Computed values

- Al3Cr4Hf [No. 123]: GGA-PBEsol transverse speed of sound in a polycrystal 3.600 km/s, elastic Debye temperature 488.6 K
- Pt2Si3 [No. 194], under 12 GPa: LDA density of states within about 0.2 eV of the Fermi level 0.256 states/eV per atom